| Formula | Symmetry | System | Theory | Result |
|---|---|---|---|---|
| TaNbAsP | Imm2, #44 | (010)-oriented surface, film 5.1 angstroms in thickness | MACE-MPA-0 (machine-learned potential) | surface energy 2.19 J/m2 |
| HfTiSi4 | Amm2 | - | revPBE | density of states within about 0.4 eV of the Fermi level 0.284 states/eV per atom |